First-principles data

r²SCAN+rVV10 run on Ir(100) slab, initially bare, with F surface coverage of 27.2 atoms per square nanometre, surface unit cell of 1.18 nm² (remark: a rebuilt layer, which a real surface needn't reach; from a provisional projection) finished: average ICOHP of the intact Ir–Ir back bonds before surface modification, for a lifted surface Ir that binds 6 added F = -1.69 eV, mean ICOHP of unbroken backbonds to Ir after surface modification (lifted surface Ir bound to 6 of the added F atoms) = -0.06 eV